With PET-OMat-S (machine-learned potential), we obtain for In3P2As (Imm2) a volume per atom of 27.5 A^3/atom.

With PBE+D3(BJ), we obtain for the In2GaP3(100) surface (No. 44) (d_slab = 6.0 Å) a calculated Eg (direct) of 0.979 eV.

With HSE06@PBE, we obtain for a nanosheet of ordered InTe0.5Se0.5 (No. 160) (N = 3 layers) (remark: doubtful) a VBM depth below vacuum of 5.10 eV.

Calculations on the ordered GaP0.8As0.2(11-20) surface (No. 160) (d_slab = 3.9 Å) with PBE yield a VBM depth below vacuum of 5.52 eV.

Calculations on Hf2Zr2C3N (No. 160) with r2SCAN yield a lattice parameter a of 3.287 angstrom and a cell length c of 32.16 angstrom.

Calculations on a N atom occupying a C lattice site (NC) in Si9C (No. 160) (on 1 of 4 sublattice sites) with r2SCAN yield a substitution energy E_sub of -1.65 eV.

Calculations on Bi4AsTe4Br (No. 12) with r2SCAN+rVV10 yield a ΔHf of -0.27 eV per atom.

With PBE, we obtain for ordered PbSe0.5Te0.5 (No. 166) a lattice parameter a of 4.516 angstrom, a cell length c of 22.13 angstrom, a crystal density of 7.915 g/cm^3, an avg. NN distance rNN of 3.161 angstrom and a min. internuclear distance of 3.126 angstrom.

Calculations on RuIr3O8 (No. 65) with PBE (remark: doubtful: it includes the strain energy of another functional's geometry) yield a ΔHf of -0.86 eV per atom.

Calculations on the wurtzite magnesium telluride(11-20) surface (No. 186) (d_slab = 20.5 Å) with r2SCAN yield a calculated bandgap of 3.26 eV. Experiment gives bulk MgTe (β, wurtzite, P63mc) a band gap of 3.49 eV (direct).

Calculations on Mg3Al2O6 (No. 160) with PBE0 yield a calculated largest eigenvalue gap in the neighborhood of the Fermi level of 6.057 eV and a calculated energy separation between the highest filled and lowest empty states of 6.057 eV.

With r2SCAN, we obtain for the yttrium niobate(010) surface (No. 13) (d_slab = 10.8 Å) (remark: doubtful: it includes the strain energy of another functional's geometry) a specific surface energy of 1.46 J m-2.